When the (311) surface of D03 GaFe3 (Fm-3m) is calculated with r²SCAN, the surface energy σ is 1.92 J m⁻².

We ran r²SCAN on ZnCu2GeTe3S (Cm) and found that its ΔEf is -0.28 eV atom⁻¹.

We ran r2SCANh on ilmenite-type ZnGeO3 and found that its average volume per atom is 9.8 Å³/atom.

When the (100) surface of rocksalt LaS (Fm-3m) is calculated with RPBE (remark: on (100), next to La), the activation barrier Ea for dissociating gaseous H2 on the surface, calculated with the RPBE functional is 1.323 eV and the ETS for H2 dissociation in RPBE is 1.32 eV.

We ran r²SCAN on In2Ti2N (R-3m) and found that its ΔEf is -0.93 eV atom⁻¹.

We ran r²SCAN on Fe4CeNaAs4 (P4/mmm) and found that its weighted surface energy of the Wulff shape is 0.52 J m⁻², its fractional area of the dominant set of symmetry-equivalent faces on the Wulff polyhedron is 50 %, its equilibrium morphology flatness is 3.213, its elongation ratio of the Wulff shape is 1, its Wulff crystal sphericity is 0.74 and its formation energy of a 5-nanometer particle is -0.394 eV atom⁻¹.

When PdSr2O3 (Immm) is calculated with r²SCAN, the G is 63 GPa and the Young's modulus of elasticity is 159 GPa.

When CuBa4 (R-3m) is calculated with optB86b-vdW, the average volume per atom is 49.1 Å³/atom.

We ran RPBE on the (20-1) surface of MoRu2 (C2/m) (slab: large) and found that its RPBE-calculated adsorption energy E_ads for H2O is -0.35 eV, its RPBE-calculated adsorption energy E_ads for NH3 is -0.66 eV and its E_ads(H2O) − E_ads(NH3) (RPBE) is 0.313 eV.

We ran r²SCAN on IrLaO4 (P2_1/c) and found that its bulk modulus B0 is 67 GPa.

We ran r2SCAN+rVV10 on InRb3As2 (Ibam) and found that its magnetic moment is 0.00 Bohr magnetons per atom.

We ran r²SCAN on Al4RhEr2Ge2 (I4/mmm) and found that its G is 65 GPa and its Young's modulus of elasticity is 160 GPa.

When Ni2TaTe3 (P2_1/m) is calculated with r2SCAN+rVV10, the magnetic moment is 0.00 Bohr magnetons per atom.

We ran an optimally tuned hybrid (PBE-based) on KSbSe2 (P-1) and found that its tuned short-range Hartree–Fock exchange fraction is 30.0 % and its Wannier spread Ω of the orbital used for tuning is 2.43 Å².

When MgBiO3 (R3) is calculated with r2SCAN (on a learned potential's structures, which DFT didn't relax again where its forces were small, with any size correction from that potential's own relaxations), the lowest energy barrier for long-range migration of interstitial Cu is 1.004 eV.

When Y5CuTe4 (I4/m) is calculated with r2SCAN+rVV10, the G is 36 GPa and the Young's modulus of elasticity is 90 GPa.